Formula; Space group; Case; Theory; Remark; Surface energy [J/m2]
Nb6RhPd; Pm-3; (210) face; r2SCAN meta-GGA; -; 2.58
AgZnInSe3; I-42d; (110) face; r2SCAN+rVV10; -; 0.47
LiRuIn2; Fm-3m; (331) face; DFT (PBEsol); -; 1.10
TlAs; F-43m; (311) face; r2SCAN meta-GGA; -; 0.51
Li3Sn4Se8; R-3m; (11-23) face; r2SCAN+rVV10; -; 0.42
BaAs2; Pc; (011) face; r2SCAN+rVV10; may be polar; 0.65
Ca2BiScO6; P21/c; (010) face; r2SCAN meta-GGA; -; 1.34
SiTe; Pnma; (100) face; r2SCAN meta-GGA; -; 0.10
beta-SrGe(PO4)2; -; (101) face; r2SCAN meta-GGA; -; 0.76
Mg2CoZn3; R-3m; (11-20) surface; r2SCAN meta-GGA; -; 1.33
SrCdGa4O8; Imm2; (211) surface; r2SCAN meta-GGA; -; 1.19
Gd3ScO6; Cmc21; (221) face; r2SCAN meta-GGA; -; 1.14